Simulation summary

W₂MoVSe₈ [Pmm2, No. 25], neutral W monovacancy (v_W) (site 2 of 2), 24-atom cell, μ_i = μ_i(pure element)
functional: r²SCAN
remark: doubtful: it includes the strain energy of another functional's geometry
formation energy: 4.92 eV

InAl₄GaSe₅S [Cm, No. 8]
functional: r2SCAN+D3(BJ)
mean distance from Ga to its 4 nearest neighbours: 2.494 Å
mean distance from Al to its 4 nearest neighbours: 2.458 Å

ordered Mg₀.₂₅Cd₀.₅Zn₀.₂₅O [Cm, No. 8], N substitutional on O (NO) (site 6 of 8), 12.5% N substitution
functional: MS-B86bl
computed gap between filled and empty levels: 0.000 eV

ordered SrMg₀.₈Zn₀.₂ [P4/mmm, No. 123], (101) face, 4.0 Å thick
functional: BEEF-vdW
computed band gap: 0.00 eV

orthorhombic CaVO₃ [Pnma, No. 62]
functional: PBEsol+DMFT
largest lasting moment of a d shell in the paramagnet: 0.424 μB
largest instantaneous moment of a d shell: 1.573 μB

ordered Cd₀.₂₅Zn₀.₇₅Te [P-4m2, No. 115], neutral Cd-on-Te antisite defect (CdTe) (next to 4 Zn), 32-atom cell, μ_i = μ_i(pure element)
functional: r2SCAN+D3(BJ)-ATM+SOC
remark: doubtful: it includes the strain energy of another functional's geometry
formation energy: 3.65 eV

Ag₃NO₃Se [R3c, No. 161], Sb substitutional on Se (SbSe), 1 of 4 replaced
functional: RS-DDH
remark: doubtful
net spin moment of the cell: 0.250 μB
largest spin moment on one atom: 0.081 μB

Pt8Ag [I4/mmm], neutral Pt vacancy (next to 2 Ag and 8 Pt), 27-atom cell, Pt-rich
functional: PET-OMat-S (machine-learned potential)
formation energy: 0.84 eV